- LaAlN2 in I-42d: the study of doping limits (r²SCAN, against HSE06's band edges) n-type Fermi-level limit below E$_{C}$ 1.34 eV
- CuSCN in P63mc: the study of doping limits (r²SCAN, against HSE06's band edges) n-type Fermi-level limit below E$_{C}$ 1.96 eV
- Y$_{4}$C$_{7}$ in P2$_{1}$/c: the study of doping limits (r²SCAN, against HSE06's band edges) n-type Fermi-level limit below E$_{C}$ -0.53 eV, p-type doping limit relative to the valence band maximum 0.48 eV
- potassium gallium disulfide in I$\bar{4}$2d: the study of doping limits (r²SCAN, against HSE06's band edges) n-type Fermi-level limit below E$_{C}$ 0.74 eV
- Sr$_{6}$HfO$_{8}$ in Fm$\bar{3}$m: the study of doping limits (r²SCAN, against HSE06's band edges) n-type Fermi-level limit below E$_{C}$ -0.24 eV, p-type doping limit relative to the valence band maximum 1.46 eV
- KLa$_{2}$CuMo$_{4}$O$_{16}$ in P1: the study of doping limits (r²SCAN, against HSE06's band edges) n-type Fermi-level limit below E$_{C}$ 1.97 eV
- BaAg$_{2}$GeS$_{4}$ in I$\bar{4}$2m: the study of doping limits (r²SCAN, against HSE06's band edges) n-type Fermi-level limit below E$_{C}$ 0.90 eV
- thallium(I) tellurite in Pban: the study of doping limits (r²SCAN+rVV10, against HSE06's band edges) n-type Fermi-level limit below E$_{C}$ 0.16 eV
- Rb3Ta3W13S32 in P-6m2: the study of doping limits (r²SCAN+rVV10, against HSE06's band edges) n-type Fermi-level limit below E$_{C}$ 0.79 eV, p-type doping limit relative to the valence band maximum 0.95 eV, lower of the n-type and p-type doping limits 0.79 eV
- Bi$_{4}$Ta$_{3}$IO$_{16}$ in P1: the study of doping limits (r²SCAN+rVV10, against HSE06's band edges) n-type Fermi-level limit below E$_{C}$ 2.08 eV
- ordered Sn$_{0.7}$Ge$_{0.3}$O$_{2}$ in P2/c: the study of doping limits (r²SCAN, against HSE06's band edges) n-type Fermi-level limit below E$_{C}$ -2.00 eV, p-type doping limit relative to the valence band maximum 1.25 eV
- ordered In$_{0.2}$Ga$_{0.8}$Sb in R3m: the study of doping limits (r²SCAN+rVV10, against HSE06's band edges) n-type Fermi-level limit below E$_{C}$ -0.37 eV, p-type doping limit relative to the valence band maximum -0.93 eV, lower of the n-type and p-type doping limits -0.93 eV